Calculated properties

| formula | symmetry | case | theory | remark | result |
|---|---|---|---|---|---|
| MAX-phase Ti<sub>2</sub>GaC | - | Si dopant on a C site, 12.5% Si | r²SCAN+D3(BJ) | - | DOS near E<sub>F</sub> (about ±0.4 eV) 0.392 states/eV per atom |
| Mg2Cd2ZnTe5 | Cm | neutral Cu interstitial, 40-atom cell, from the pure elements | r²SCAN+D3(BJ)+SOC | doubtful: it includes the strain energy of another functional's geometry | E<sub>form</sub> 2.1 eV |